First-principles data

r2SCAN+rVV10 predicts that a surface Si atom (bonded to 3 Co and 3 Si, and to Cl of the adsorbate; level with the adsorbate-free surface's top heavy atom) beside reacted SiH2Cl2 (split into ClH2Si (on Co and Si) and Cl (on Co and Si)) on (111)-oriented CoSi<sub>2</sub> with a bare surface ending in the atomic planes Si, Co, Si (coverage 0.91 per nm²) (remark: other products may be lower) has a length of the shortest silicon–cobalt bond of 2.21 angstrom, a maximum bond distance r<sub>max</sub>(Si–Co) of 2.32 angstrom, a shortest Si–Si bond of 2.59 angstrom, a longest Si–Si bond length of 2.61 angstrom and a Si(surface)-Cl(adsorbate) bond distance of 2.18 angstrom.